Simulation summary

Calculations on triclinic Mo2CuYO8 (space group P-1, triclinic) with MACE-MPA-0 (machine-learned potential) (remark: without LO-TO splitting) yield a top optical phonon of 827 cm-1.